Relaxed structures from a DFT study of O on Sb's site at the Sb core of the 30° Shockley partial in GaSb (F-43m)

They can include metastable forms and reference structures, such as a clean host or a free molecule. Learned potentials proposed many of the starting structures, and made any amorphous part.

The defect in the dipole's cell (Ga288OSb287), relaxed in r2SCAN:
576
Lattice="23.1983 -21.2788 1.0439 21.9976 21.2788 -0.9209 0 0 17.3492" pbc="T T T"
Sb 13.517 10.165 -0.394
Ga 16.039 11.042 -0.252
Ga 31.082 11.109 -0.294
Sb 18.588 6.623 -0.205
Sb 26.13 6.633 -0.163
Ga 21.101 7.503 -0.164
Ga 28.625 7.524 -0.215
Sb 21.083 10.161 -0.178
Sb 28.601 10.182 -0.217
Ga 23.591 11.047 -0.168
Sb 16.073 13.71 -0.219
Ga 26.107 14.595 -0.155
Ga 18.638 3.967 -0.13
Ga 26.197 3.976 -0.106
Sb 23.604 13.704 -0.127
Ga 18.595 14.59 -0.143
Sb 26.139 17.247 -0.077
Ga 23.816 0.429 0.05
Sb 18.668 17.252 -0.049
Ga 21.191 18.15 -0.021
Ga 16.363 0.425 0.104
Sb 18.996 -3.985 0.234
Sb 13.875 -0.457 0.164
Ga 14.03 -3.096 0.304
Ga 29.068 -3.097 0.263
Sb 34.232 -3.879 0.434
Ga 34.215 -6.567 0.533
Ga 11.574 -6.625 0.599
Sb 9.088 -7.528 0.666
Sb 11.556 -3.965 0.656
Ga 6.632 -3.136 0.762
Ga 36.778 -3.037 0.932
Sb 6.864 -0.489 0.952
Ga 4.391 0.452 1.1
Sb 44.619 -0.462 1.192
Ga 42.14 0.446 1.256
Sb 4.609 3.107 1.312
Sb 36.945 -0.39 1.417
Ga 7.178 3.917 1.409
Ga 11.52 0.097 1.513
Sb 7.206 6.596 1.496
Ga 37.319 4.067 1.629
Sb 12.125 2.819 1.73
Sb 37.354 6.709 1.67
Ga 9.73 7.482 1.674
Ga 12.258 11.087 1.745
Sb 34.835 3.225 1.832
Sb 14.734 6.502 1.844
Ga 32.361 7.581 1.807
Sb 32.342 10.223 1.839
Ga 14.72 3.781 1.915
Sb 29.887 6.645 1.941
Ga 17.262 7.439 1.943
Sb 17.282 10.121 1.928
Ga 29.946 3.986 2.007
Sb 22.371 6.626 2.01
Ga 24.875 7.516 2.006
Sb 24.856 10.176 1.996
Ga 19.801 11.02 1.986
Ga 27.357 11.078 1.959
Sb 19.834 13.689 2.028
Sb 27.37 13.74 1.998
Ga 22.347 14.582 2.049
Sb 32.526 -0.434 2.131
Sb 19.925 3.084 2.056
Sb 27.461 3.091 2.065
Ga 22.429 3.968 2.072
Sb 22.411 17.244 2.141
Ga 24.923 18.14 2.122
Sb 25.126 -0.456 2.208
Ga 20.06 0.432 2.239
Ga 27.619 0.435 2.166
Sb 17.566 -0.451 2.308
Sb 20.274 -18.166 2.389
Ga 22.78 -17.27 2.352
Sb 22.843 -14.614 2.436
Ga 25.357 -13.733 2.444
Ga 22.833 -6.643 2.442
Sb 22.769 -3.988 2.37
Ga 17.727 -3.103 2.395
Ga 25.272 -3.109 2.373
Ga 17.852 -13.702 2.503
Sb 17.856 -11.053 2.53
Sb 25.378 -11.073 2.476
Ga 20.356 -10.174 2.479
Ga 27.895 -10.199 2.52
Sb 20.33 -7.521 2.462
Sb 27.885 -7.536 2.492
Ga 15.312 -6.624 2.547
Sb 15.24 -3.977 2.505
Sb 30.356 -3.981 2.475
Ga 32.866 -3.054 2.53
Ga 30.399 -6.643 2.572
Sb 32.946 -11.111 2.677
Ga 12.842 -10.174 2.673
Sb 12.825 -7.525 2.72
Sb 35.48 -7.508 2.736
O 10.169 -0.805 2.674
Ga 34.816 0.71 2.667
Ga 10.279 -2.767 2.77
Ga 7.873 -6.621 2.851
Sb 7.874 -3.951 2.923
Ga 38.012 -6.659 2.981
Ga 8.476 0.139 3.037
Sb 38.07 -3.994 3.074
Ga 40.619 -3.128 3.169
Sb 3.101 -0.473 3.216
Ga 0.621 0.451 3.285
Sb 40.9 -0.471 3.408
Ga 38.431 0.399 3.516
Sb 8.505 2.88 3.528
Sb 38.543 3.093 3.741
Ga 10.999 3.832 3.892
Sb 11.002 6.531 3.864
Ga 36.109 7.583 3.856
Sb 13.516 10.154 3.936
Ga 33.627 4.179 3.991
Sb 33.59 6.788 3.987
Ga 13.509 7.468 3.984
Ga 31.092 11.074 4.031
Sb 16.09 3.018 4.13
Sb 18.569 6.598 4.127
Ga 28.631 7.525 4.115
Sb 28.598 10.178 4.115
Ga 16.033 11.043 4.082
Sb 16.061 13.715 4.119
Sb 23.704 3.084 4.249
Sb 31.209 3.096 4.159
Ga 18.606 3.936 4.191
Ga 26.197 3.97 4.227
Sb 26.137 6.627 4.17
Ga 21.084 7.488 4.166
Sb 21.075 10.149 4.156
Ga 23.584 11.04 4.165
Sb 23.603 13.699 4.206
Ga 18.584 14.589 4.198
Ga 26.107 14.591 4.183
Sb 13.543 -0.49 4.283
Ga 31.279 0.413 4.309
Sb 26.146 17.246 4.274
Sb 18.646 17.251 4.299
Ga 21.167 18.148 4.32
Sb 21.377 -0.454 4.387
Sb 28.808 -0.455 4.388
Ga 16.087 0.358 4.396
Ga 23.866 0.431 4.367
Sb 24.018 -18.164 4.514
Ga 26.545 -17.276 4.524
Ga 21.499 -3.107 4.526
Ga 19.028 -17.27 4.575
Sb 26.61 -14.617 4.614
Ga 21.59 -13.726 4.612
Sb 21.605 -11.068 4.645
Ga 24.113 -10.187 4.639
Sb 24.093 -7.53 4.619
Ga 26.605 -6.656 4.644
Ga 19.075 -6.64 4.632
Sb 19.007 -3.989 4.56
Sb 26.546 -3.999 4.564
Ga 29.053 -3.101 4.606
Sb 19.088 -14.612 4.653
Ga 29.139 -13.747 4.679
Sb 29.167 -11.078 4.702
Ga 16.605 -10.169 4.708
Sb 16.58 -7.522 4.694
Ga 14.008 -3.041 4.692
Sb 14.113 -11.058 4.805
Ga 31.69 -10.188 4.817
Sb 31.702 -7.508 4.765
Sb 34.251 -3.882 4.768
Ga 11.523 -6.572 4.853
Ga 34.223 -6.57 4.866
Sb 11.503 -3.886 4.885
Sb 9.073 -7.554 4.997
Ga 6.647 -3.141 5.15
Ga 36.821 -3.08 5.248
Sb 6.977 -0.497 5.226
Ga 34.902 0.705 5.181
Ga 4.463 0.441 5.329
Sb 44.539 -0.461 5.552
Ga 42.055 0.447 5.639
Sb 4.614 3.094 5.631
Sb 37.188 -0.459 5.7
Ga 7.18 3.895 5.667
Sb 7.211 6.583 5.782
Ga 37.344 4.072 5.923
Sb 37.362 6.712 6.002
Ga 9.732 7.466 5.994
Sb 34.875 3.204 6.081
Ga 12.257 11.08 6.077
Sb 12.318 2.967 6.154
Sb 14.791 6.598 6.189
Ga 32.353 7.587 6.19
Sb 32.339 10.224 6.195
Ga 14.822 3.926 6.264
Ga 29.937 3.989 6.306
Sb 22.362 6.615 6.341
Sb 29.879 6.646 6.279
Ga 17.308 7.49 6.283
Ga 24.865 7.496 6.335
Sb 17.304 10.156 6.261
Sb 24.836 10.151 6.331
Ga 19.82 11.038 6.321
Ga 27.335 11.032 6.297
Sb 27.326 13.681 6.341
Sb 32.746 -0.377 6.413
Sb 19.918 3.078 6.379
Sb 27.453 3.09 6.404
Ga 22.423 3.958 6.402
Sb 19.845 13.7 6.36
Ga 22.356 14.591 6.382
Sb 17.576 -0.465 6.51
Ga 20.067 0.425 6.511
Ga 27.573 0.434 6.546
Sb 22.411 17.25 6.471
Ga 24.916 18.157 6.454
Sb 25.094 -0.459 6.569
Ga 12.608 0.321 6.645
Sb 20.257 -18.165 6.731
Ga 22.767 -17.268 6.692
Sb 22.765 -3.99 6.709
Ga 17.746 -3.107 6.723
Ga 25.267 -3.112 6.711
Sb 22.835 -14.611 6.775
Ga 17.858 -13.7 6.834
Ga 25.349 -13.725 6.779
Sb 25.377 -11.065 6.811
Ga 20.355 -10.175 6.818
Sb 20.329 -7.522 6.803
Sb 27.892 -7.524 6.828
Ga 22.83 -6.645 6.782
Sb 15.272 -4.017 6.807
Sb 30.379 -3.959 6.806
Sb 17.855 -11.051 6.868
Ga 27.896 -10.188 6.855
Ga 15.32 -6.66 6.87
Ga 30.411 -6.626 6.903
Ga 32.894 -3.015 6.85
Sb 32.947 -11.124 7.005
Ga 12.842 -10.185 6.97
Sb 12.823 -7.54 6.964
Sb 35.475 -7.513 7.075
Ga 7.819 -6.721 7.194
Ga 10.313 -3.245 7.182
Ga 38.004 -6.658 7.329
Sb 7.826 -4.089 7.285
Sb 38.05 -3.99 7.44
Ga 40.592 -3.116 7.519
Sb 3.139 -0.454 7.483
Ga 7.96 0.453 7.524
Ga 0.658 0.451 7.566
Sb 10.32 -0.659 7.772
Sb 40.779 -0.45 7.8
Sb 8.407 3.068 7.894
Ga 38.289 0.492 7.952
Sb 38.51 3.155 8.095
Ga 10.994 3.874 8.233
Sb 10.989 6.564 8.211
Ga 36.106 7.586 8.191
Ga 33.642 4.017 8.305
Sb 33.624 6.675 8.314
Ga 13.509 7.491 8.326
Sb 13.518 10.171 8.276
Ga 16.042 11.047 8.418
Ga 31.075 11.07 8.375
Sb 16.161 3.074 8.47
Sb 31.175 3.124 8.487
Ga 18.659 3.972 8.534
Sb 18.599 6.629 8.467
Sb 26.123 6.622 8.508
Ga 21.108 7.505 8.506
Ga 28.619 7.505 8.456
Sb 21.084 10.163 8.495
Sb 28.591 10.157 8.455
Ga 23.589 11.043 8.505
Sb 16.073 13.714 8.453
Sb 23.594 13.701 8.547
Ga 18.595 14.593 8.53
Ga 26.094 14.587 8.521
Ga 31.404 0.479 8.558
Sb 23.696 3.08 8.586
Ga 26.191 3.968 8.565
Sb 26.124 17.242 8.605
Sb 18.661 17.255 8.625
Sb 21.322 -0.455 8.72
Sb 28.908 -0.445 8.689
Ga 16.455 0.433 8.715
Ga 23.814 0.425 8.711
Ga 21.183 18.153 8.655
Sb 24.023 -18.165 8.841
Ga 26.547 -17.273 8.848
Sb 14.014 -0.492 8.775
Ga 19.021 -17.264 8.919
Sb 26.612 -14.616 8.939
Sb 19.003 -3.991 8.9
Sb 26.555 -3.987 8.899
Ga 21.495 -3.106 8.865
Ga 29.066 -3.096 8.936
Sb 19.081 -14.606 8.994
Ga 29.147 -13.766 8.989
Ga 21.585 -13.723 8.952
Sb 21.605 -11.065 8.983
Sb 29.169 -11.09 9.026
Ga 16.596 -10.183 9.049
Ga 24.113 -10.183 8.977
Sb 16.567 -7.535 9.037
Sb 24.099 -7.525 8.956
Ga 19.063 -6.644 8.97
Ga 26.611 -6.646 8.979
Ga 14.046 -3.146 8.987
Sb 14.09 -11.042 9.143
Ga 31.689 -10.192 9.145
Sb 31.698 -7.51 9.099
Sb 34.232 -3.879 9.107
Ga 11.613 -6.812 9.202
Ga 34.216 -6.568 9.203
Sb 11.631 -4.204 9.22
Sb 9.083 -7.58 9.333
Ga 6.614 -3.135 9.463
Ga 36.779 -3.036 9.605
Sb 6.664 -0.459 9.63
Ga 4.231 0.476 9.733
Sb 44.613 -0.459 9.861
Ga 42.135 0.446 9.927
Sb 4.578 3.118 9.982
Ga 7.135 3.985 10.046
Sb 36.951 -0.389 10.093
Sb 7.188 6.646 10.146
Ga 37.317 4.076 10.308
Ga 9.726 7.496 10.341
Sb 37.348 6.721 10.353
Ga 12.26 11.095 10.417
Sb 12.365 3.049 10.474
Sb 34.834 3.228 10.509
Sb 14.813 6.632 10.522
Ga 32.359 7.571 10.484
Sb 32.343 10.21 10.515
Ga 14.872 3.97 10.6
Sb 29.884 6.638 10.617
Ga 17.328 7.514 10.62
Sb 17.313 10.175 10.603
Ga 27.342 11.041 10.632
Sb 10.382 -0.663 10.695
Sb 19.939 3.088 10.729
Sb 27.455 3.088 10.739
Ga 22.438 3.968 10.745
Ga 29.942 3.982 10.683
Sb 22.372 6.624 10.684
Ga 24.872 7.504 10.679
Sb 24.843 10.159 10.67
Ga 19.827 11.052 10.661
Sb 19.844 13.712 10.704
Sb 27.338 13.692 10.669
Ga 22.354 14.596 10.726
Sb 32.528 -0.432 10.807
Ga 27.61 0.433 10.841
Sb 22.409 17.254 10.818
Ga 24.916 18.152 10.798
Sb 17.631 -0.453 10.939
Sb 25.113 -0.456 10.882
Ga 12.756 0.443 10.881
Ga 20.108 0.437 10.901
Ga 22.772 -17.268 11.022
Sb 22.769 -3.987 11.045
Ga 25.272 -3.11 11.048
Sb 20.268 -18.166 11.061
Sb 22.84 -14.612 11.107
Ga 25.353 -13.729 11.112
Sb 25.375 -11.07 11.146
Sb 20.328 -7.522 11.139
Ga 22.831 -6.644 11.118
Sb 30.356 -3.979 11.147
Ga 17.759 -3.106 11.071
Ga 17.851 -13.704 11.181
Sb 17.852 -11.055 11.209
Ga 20.353 -10.176 11.156
Ga 27.894 -10.197 11.182
Sb 27.884 -7.534 11.161
Ga 15.32 -6.662 11.219
Ga 30.399 -6.641 11.241
Sb 15.281 -4.013 11.161
Ga 32.866 -3.053 11.203
Sb 32.946 -11.1 11.345
Ga 10.35 -3.244 11.324
Ga 34.819 0.712 11.342
Ga 12.85 -10.203 11.356
Sb 12.836 -7.564 11.396
Sb 35.482 -7.502 11.409
Ga 7.833 -6.706 11.517
Sb 7.853 -4.065 11.577
Ga 38.015 -6.654 11.655
Sb 38.072 -3.99 11.749
Ga 8.129 0.455 11.68
Ga 40.62 -3.124 11.847
Sb 3.063 -0.459 11.906
Ga 0.592 0.454 11.97
Sb 40.911 -0.468 12.09
Ga 38.438 0.4 12.195
Sb 8.445 3.073 12.199
Sb 38.544 3.095 12.417
Sb 10.998 6.582 12.542
Ga 36.104 7.597 12.548
Ga 11.017 3.893 12.573
Sb 13.521 10.182 12.615
Ga 33.627 4.18 12.67
Sb 33.588 6.79 12.668
Ga 13.519 7.502 12.664
Ga 31.096 11.069 12.708
Sb 16.154 3.092 12.817
Sb 31.207 3.098 12.836
Sb 18.599 6.631 12.806
Sb 26.137 6.627 12.847
Ga 21.109 7.509 12.845
Ga 28.632 7.524 12.792
Sb 21.089 10.168 12.832
Sb 28.601 10.176 12.791
Ga 16.043 11.061 12.76
Ga 23.596 11.051 12.843
Sb 16.066 13.73 12.797
Sb 23.704 3.086 12.929
Ga 18.662 3.974 12.877
Ga 26.197 3.97 12.905
Sb 23.611 13.71 12.882
Ga 18.59 14.599 12.877
Ga 26.116 14.599 12.854
Sb 26.171 17.257 12.933
Ga 31.277 0.413 12.984
Sb 18.65 17.259 12.977
Ga 21.171 18.154 13.001
Sb 13.861 -0.477 13.118
Sb 21.372 -0.451 13.079
Sb 28.804 -0.455 13.063
Ga 16.336 0.446 13.076
Ga 23.863 0.432 13.051
Sb 24.003 -18.161 13.186
Ga 26.522 -17.262 13.194
Sb 19.016 -3.99 13.243
Sb 26.546 -4.001 13.24
Ga 21.507 -3.104 13.206
Ga 19.03 -17.27 13.252
Sb 19.09 -14.612 13.33
Sb 26.601 -14.606 13.286
Ga 21.593 -13.727 13.289
Ga 29.124 -13.722 13.344
Sb 21.606 -11.068 13.321
Ga 24.114 -10.189 13.315
Sb 24.094 -7.531 13.295
Ga 26.607 -6.66 13.32
Ga 19.074 -6.642 13.312
Ga 14.02 -3.126 13.319
Ga 29.052 -3.102 13.28
Sb 29.162 -11.059 13.37
Ga 16.603 -10.173 13.39
Sb 16.578 -7.527 13.382
Sb 31.703 -7.499 13.436
Sb 34.252 -3.879 13.442
Sb 14.104 -11.041 13.513
Ga 31.688 -10.176 13.486
Ga 34.225 -6.567 13.54
Ga 11.556 -6.615 13.553
Sb 11.527 -3.949 13.575
Sb 9.085 -7.562 13.667
Ga 6.683 -3.136 13.789
Ga 36.822 -3.079 13.923
Sb 6.936 -0.473 13.892
Ga 34.903 0.704 13.857
Ga 4.442 0.45 14.02
Sb 44.554 -0.458 14.256
Ga 42.066 0.446 14.329
Sb 4.595 3.111 14.297
Ga 7.128 3.99 14.345
Sb 37.19 -0.459 14.375
Sb 7.193 6.65 14.464
Ga 37.346 4.072 14.6
Sb 37.364 6.711 14.682
Ga 9.723 7.51 14.667
Sb 12.331 3.053 14.823
Sb 34.876 3.203 14.758
Ga 12.26 11.092 14.759
Ga 14.841 3.967 14.94
Sb 14.805 6.63 14.864
Ga 32.355 7.597 14.871
Sb 17.313 10.173 14.938
Sb 32.339 10.238 14.88
Ga 29.938 3.994 14.984
Sb 22.37 6.624 15.023
Sb 29.881 6.653 14.958
Ga 17.322 7.511 14.957
Ga 24.873 7.508 15.014
Sb 24.847 10.164 15.008
Ga 19.829 11.049 14.998
Ga 27.347 11.052 14.972
Sb 19.855 13.71 15.038
Sb 27.349 13.705 15.011
Sb 32.747 -0.377 15.086
Sb 19.929 3.087 15.073
Sb 27.455 3.092 15.081
Ga 22.433 3.967 15.087
Ga 22.367 14.599 15.059
Sb 22.43 17.259 15.143
Ga 24.941 18.164 15.119
Ga 20.082 0.434 15.225
Ga 27.572 0.436 15.224
Sb 17.591 -0.456 15.263
Sb 25.092 -0.458 15.251
Ga 12.648 0.435 15.271
Sb 20.26 -18.165 15.409
Ga 22.77 -17.269 15.374
Sb 22.766 -3.99 15.39
Ga 17.749 -3.105 15.4
Ga 25.269 -3.112 15.389
Sb 22.839 -14.612 15.453
Ga 17.86 -13.699 15.512
Ga 25.352 -13.725 15.462
Sb 25.379 -11.066 15.489
Sb 17.857 -11.05 15.549
Ga 20.358 -10.175 15.496
Ga 27.9 -10.193 15.539
Sb 20.329 -7.522 15.482
Sb 27.895 -7.527 15.506
Ga 22.832 -6.645 15.459
Sb 15.268 -4.002 15.49
Sb 30.379 -3.959 15.481
Ga 32.894 -3.015 15.526
Ga 15.314 -6.647 15.552
Ga 30.412 -6.627 15.58
Sb 32.944 -11.092 15.68
Ga 12.832 -10.138 15.686
Sb 12.805 -7.479 15.718
Sb 35.477 -7.504 15.754
Ga 10.346 -3.117 15.849
Ga 7.846 -6.685 15.855
Sb 7.872 -4.045 15.936
Ga 38.006 -6.653 16.008
Sb 38.052 -3.987 16.118
Ga 8.04 0.488 16.142
Ga 40.595 -3.115 16.198
Sb 3.199 -0.452 16.205
Sb 10.435 -0.511 16.345
Ga 0.702 0.446 16.272
Sb 40.78 -0.45 16.482
Sb 8.377 3.109 16.526
Ga 38.29 0.488 16.628
Sb 38.515 3.15 16.768
Ga 10.942 3.911 16.898
Sb 10.975 6.59 16.868
Ga 36.107 7.588 16.868
Ga 33.643 4.018 16.979
Sb 33.626 6.677 16.99
Ga 13.5 7.482 17.006
Sb 16.133 3.061 17.146
Ga 31.406 0.48 17.231
Sb 31.177 3.125 17.162
Sb 23.702 3.085 17.268
Sb 21.323 -0.452 17.424
Sb 28.912 -0.445 17.363
Sb 24.033 -18.166 17.522
Ga 26.557 -17.277 17.534
Ga 21.49 -3.105 17.544
Ga 19.025 -17.266 17.597
Sb 26.617 -14.619 17.624
Ga 21.589 -13.724 17.629
Sb 24.102 -7.527 17.632
Ga 19.061 -6.639 17.647
Sb 26.558 -3.989 17.576
Sb 19.085 -14.608 17.67
Ga 29.151 -13.769 17.7
Sb 21.609 -11.066 17.659
Sb 29.171 -11.093 17.719
Ga 16.595 -10.17 17.726
Ga 24.117 -10.185 17.655
Sb 16.563 -7.52 17.72
Ga 26.614 -6.648 17.657
Sb 14.092 -11.037 17.827
Ga 31.688 -10.189 17.831
Sb 31.697 -7.508 17.779
